At the r2SCAN+rVV10 level, the thallium mercury selenide Tl$_2$HgSe$_2$ (space group Pbam) shows a volume of 29.7 Å^3/atom.